Computed values

## La3MnGa3Ge2 [No. 189], (10-10) surface, 6.2 Å thick film
PBEsol+DMFT results
remark: not the ground state
maximum PM-phase persistent d-shell moment: 3.021 μB
largest instantaneous d-shell magnetic moment: 3.280 μB

## ordered In0.6Al0.4As [No. 12], neutral antisite In on the Al sublattice, 30-atom host supercell
r²SCAN results
average outward relaxation of the first-neighbor shell around the defect: 0.142 Å
max. displacement of host atoms: 0.164 Å

## Cs2PbCl6 [No. 164]
GGA-PBEsol results
lowest optical phonon frequency at Γ (imaginary shown as negative): 41.00 cm-1
direction-averaged optical dielectric constant: 3.442
n_avg (long-wavelength limit, mean over directions): 1.855

## Sc6Ru5Co [Immm], (001) surface, 13.4 Å film
GGA-PBEsol results
electron work function: 4.2 eV

## Nb4InSiC2 [P-6m2], neutral Nb-on-In antisite, 32-atom cell
GGA-PBEsol results
N(E) within ~0.4 eV of E_F: 0.450 states/eV per atom

## SrMgLaIn [No. 216], neutral antisite Mg on the La sublattice, pure-element reservoirs, 32-atom supercell
HSE results
remark: doubtful: it includes the strain energy of another functional's geometry
defect formation enthalpy ΔH_f: 0.7 eV

## BaTi5O11 [P21/c], neutral Ba vacancy, 68-atom cell
r²SCAN results
average outward relaxation of the first-neighbor shell around the defect: 0.048 Å
max. displacement of host atoms: 0.246 Å

## Cs3GeF7 [No. 127], K on the Cs site (10-fold site), with 8.33% potassium
HSE results
lattice parameter a: 8.479 Å
length of lattice vector c: 6.220 Å
average bond length at the dopant site (10 nearest neighbors): 3.062 Å
relative change in volume per atom: -1.771 %

## cubic NbC, Ba on the Nb site, substitution level 1/16
LAK results
N(E) within ~0.4 eV of E_F: 0.338 states/eV per atom

## MgCu5Ga2 [No. 123], neutral antisite Cu on the Ga sublattice (8-fold site), 32-atom host supercell
GGA-PBEsol results
N(E) within ~0.4 eV of E_F: 0.275 states/eV per atom

## Ba2SrMg3O6 [No. 5]
HSE results
Debye temperature from elastic constants: 405.6 K

## Ti6V7 [No. 166], neutral Ti vacancy (14-fold site), 52-atom supercell, V-rich conditions
r2SCAN+D3(BJ) results
defect formation enthalpy ΔH_f: 2.4 eV

## body-centered cubic Au
DFT-LDA results
theoretical bandgap energy: 0.0 eV
experimental value: Au (phase not stated): band gap 0 eV (a metal, no gap)

## CaPt2In [No. 194], (10-10) surface, 11.8 Å thick film
rev-vdW-DF2 results
electron work function: 4.0 eV

## YNbN2O [No. 26]
WC results
harmonic average of the effective mass of holes over crystal directions: 0.913 mₑ

## Ta8Ag [No. 139], Cd on the Ag site, substitution level 1/5
r²SCAN results
ΔE_sub: 0.0 eV

## ordered MgMo0.75W0.25N2 [No. 44]
evGW0@PBEsol results
theoretical bandgap energy: 1.3 eV

## In4N3As [No. 156], neutral In vacancy (site 3 of 4), pure-element reservoirs, 32-atom supercell
PET-OMat-S (machine-learned potential) results
defect formation enthalpy ΔH_f: 0.0 eV

## CoNiAs [No. 62], (010) surface, 3.5 Å thick film
v2-sregTM results
electron work function: 4.5 eV

## B1 AlN, Cl on the N site, with 12.5% chlorine
r²SCAN results
lattice parameter a: 4.216 Å
average bond length at the dopant site (6 nearest neighbors): 2.239 Å
relative change in volume per atom: 13.85 %

## Sc4PdNi2Zn [No. 166]
HSE results
remark: doubtful: it includes the strain energy of another functional's geometry
E_form: -0.6 eV/atom

## Sr2Ca6Ir [No. 225], (111) surface, 13.0 Å thick film
r2SCAN+SOC results
electron work function: 2.7 eV

## ordered Sr0.5Ca0.5Si0.25Ge0.75N [No. 6]
PET-OMat-S (machine-learned potential) results
incompressibility: 72 GPa

## Hf2RuRh [P4/mmm], (110) surface, 9.1 Å film
DFT-LDA results
electron work function: 4.5 eV

## SrMg3Ag2 [P6/mmm], neutral N interstitial, 36-atom cell, from the pure elements
DFT-LDA results
remark: doubtful: it includes the strain energy of another functional's geometry
defect formation enthalpy ΔH_f: -1.7 eV

## ZrMoN2 [No. 157], (10-10) surface, 10.6 Å thick film
GGA-PBEsol results
electron work function: 3.5 eV

## Ba3SbO6 [No. 148], neutral O self-interstitial, pure-element reservoirs, 30-atom supercell
MACE-MPA-0 (machine-learned potential) results
defect formation enthalpy ΔH_f: 0.0 eV

## Zr3Ni8Al [No. 8], neutral Ni vacancy (site 1 of 4), 36-atom host supercell
r2SCAN+rVV10 results
N(E) within ~0.4 eV of E_F: 0.731 states/eV per atom

## Sc2GeSb2Te7 [No. 164], As on the Te site (next to 3 Sc), substitution level 1/21
DFT-LDA results
remark: doubtful: it includes the strain energy of another functional's geometry
ΔE_sub: 1.2 eV

## Sc4N2Te3 [No. 62]
DSH results
theoretical largest spacing between adjacent energy levels near the Fermi level: 2.099 eV
theoretical gap between the highest occupied and lowest unoccupied levels: 2.099 eV

## Hg4Mg8Te7SSe4 [No. 156]
AM05 results
theoretical bandgap energy: 0.6 eV

## SrBiVO5 [P-1], F substituting for O (site 3 of 5), 1 in 20
HSE results
theoretical largest spacing between adjacent energy levels near the Fermi level: 2.272 eV
theoretical gap between the highest occupied and lowest unoccupied levels: 2.272 eV
total magnetic moment per cell: 1 μB
max. atomic spin moment m_s: 0.746 μB